DFT results

compound	theory	ΔS_rxn at 298 K and 1 bar [J/(mol K)]	change in zero-point energy on reaction [kJ/mol]
gas-phase abstraction from WOCl4 by atomic hydrogen to form WOCl3 and HCl	ωB97X-D3(BJ)	68.9	12.2